Simulation summary

## Cu₆Sn (R-3m, rhombohedral), +1.5% biaxial strain in the (10-10) plane
SOGGA results
electronic DOS in a window of about ±0.2 eV centered on the Fermi energy: 0.295 states/eV per atom
elastic strain energy: 1.931 meV atom⁻¹
⟨σ_∥⟩ (tension positive): 1.378 GPa

## Sc₃Pd₂Ag (P4/mmm, tetragonal)
mBEEF results
electronic DOS in a window of about ±0.2 eV centered on the Fermi energy: 0.650 states/eV per atom

## Pt₅Zn₃ (Cmmm, orthorhombic)
PBEsol results
electronic DOS in a window of about ±0.2 eV centered on the Fermi energy: 0.544 states/eV per atom

## HfIrSi₅ (P4/mmm, tetragonal), on the lattice of HfIrGa5
WC results
electronic DOS in a window of about ±0.2 eV centered on the Fermi energy: 0.661 states/eV per atom